orthorhombic Cs-Cu-Au compound CsCu3Au6 [Cmmm] by PBE => theoretical energy band gap 0.0 eV